formula & symmetry & case & theory & remark & result \\
\hline
Gd3BiO3 & C2/m & neutral Bi vacancy, Bi-rich & r²SCAN & - & energy of formation 3.08 eV \\
LaVO4 & P21/c & interstitial La, in the growth that favours it most & r2SCAN with HSE06 band edges & - & defect formation energy at mid-gap 1.48 eV \\
K2Be(SeO4)2·2H2O(110) & P2_1/c & terminated by OH (out of O3H3), with H (out of SeH), O (out of O2H), OH (out of O2H), Se (out of SeH), O2H2 (out of O3H3) and 2 O beneath & r²SCAN & - & occupied surface-state level above the bulk VBM 0.67 eV; mean in-plane tensile surface stress 0.2 N/m \\
chalcopyrite BeSnP2 & - & substitutional antimony impurity at the tin site, optimal growth conditions for forming the defect & r2SCAN with HSE06 band edges & - & formation energy at the VBM for charge state +1 0.34 eV; formation energy at the VBM for charge state 0 1.56 eV; formation energy at the VBM for charge state -1 3.05 eV \\
monoclinic HfO2 & P21/c & N on O's site next to interstitial Li & HSE & N_O–Li_i(+6) may not be converged; N_O–Li_i(+5) may not be converged & (5+/6+) thermodynamic transition level above the valence band edge 0.59 eV; (5+/6+) thermodynamic transition level below the conduction band edge 5.10 eV \\
Sr3Al2As4 & C2/c & neutral vacancy on the arsenic sublattice, 8f position, fractional coordinates 0.16, 0.08, 0.57, arsenic-rich environment & r2SCAN+rVV10 & - & formation energy of the unrelaxed defect 3.79 eV; total magnetic moment change ΔM 1 Bohr magnetons \\
Heusler Pd2TiAl(111) & - & Ti-terminated, with Pd beneath & r²SCAN & - & work function 3.08 eV \\
wolframite-type MgMoO4 & P2/c & Gd on Mg's site & r2SCAN with HSE06 band edges & further charges may be stable; 4f levels left out & (0/1+) thermodynamic transition level below the conduction band edge 0.77 eV \\
AlV3O9 & C2/c & (100) surface, ending in half a plane of Al over O, from the bulk band edges & r²SCAN & - & electron affinity χ 5.75 eV \\
NiCN2(10-10) & P6_3/mmc & CN2-terminated, with 2 Ni beneath, from the bulk band edges & HSE & - & ionisation energy 6.60 eV \\
wolframite-type InVO4 & P2/c & substitutional molybdenum impurity at the vanadium site & HSE & further charges may be stable & (0/1+) thermodynamic transition level above the valence band edge 2.30 eV; (0/1+) thermodynamic transition level below the conduction band edge 0.74 eV \\
beta-GaS(0001) & - & S-terminated, with Ga beneath & r2SCAN+rVV10 & - & cleavage energy Ecl 15.6 meV/Å²; mean in-plane tensile surface stress 0.1 N/m \\
Hf1.25Sc3.75Ga3 & P6_3/mcm & randomly mixed alloy & r²SCAN & - & mean atomic volume 20.5 Å^3/atom \\
η-Mn3N2(110) & - & Mn3N2-terminated, with Mn3N2 beneath & r²SCAN & - & mean in-plane tensile surface stress 2.4 N/m \\
3C-SiC & - & interstitial tantalum (Ta_i) diffusion, 1+ charge state & CCSD(T) embedded in RPA+ & r2SCAN's barrier changed by -0.30 eV from the smaller supercell to the larger, so it may not be converged in the cell's size; In r2SCAN, at the lowest form, the triplet lies only +0.33 eV from the closed shell before it relaxes, and it has a path only in the smaller cell; In earlier runs, with the minimum in another orientation, r2SCAN's value in the smaller cell differed from the larger cell's by 0.22 eV; HSE06's gap at that k-point is only 0.28 eV in one structure, and the RPA is unsure at small gaps; this method missed its lab check & migration energy barrier for 3D percolation 1.33 eV \\
Bi2InS4Cl(20-3) & C2/m & S-terminated, with half a plane of Cl, S and Bi beneath, from the bulk band edges & HSE & - & ionisation energy 7.29 eV \\